First-principles data

When KTa<sub>3</sub>MoSi<sub>8</sub>N<sub>16</sub> (P-6m2, hexagonal) is calculated with r2SCAN, the volume is 12.4 Å³ per atom.

We ran r2SCAN on TaPt<sub>7</sub> (P4/mmm, tetragonal) and found that its volume is 15.4 Å³ per atom.

When Ba<sub>3</sub>MgIr<sub>2</sub> (Fd-3m, cubic) is calculated with r2SCAN+rVV10, the volume is 27.3 Å³ per atom.

When Sc<sub>2</sub>NiSi<sub>2</sub> (C2/m, monoclinic) is calculated with r2SCAN, the volume is 16.1 Å³ per atom.

We ran r2SCAN+rVV10 on La<sub>5</sub>RhSb<sub>4</sub> (P4/nmm, tetragonal) and found that its volume is 33.1 Å³ per atom.

When Th<sub>8</sub>C<sub>4</sub>O (P3m1, trigonal) is calculated with r2SCAN, the volume is 23.8 Å³ per atom.

When Ta<sub>3</sub>Nb<sub>2</sub>O<sub>11</sub>ClF (P1, triclinic) is calculated with r2SCAN+D4, the volume is 15.4 Å³ per atom.

We ran r2SCAN+U on VTcO<sub>3</sub> (R32, rhombohedral) and found that its volume is 10.4 Å³ per atom.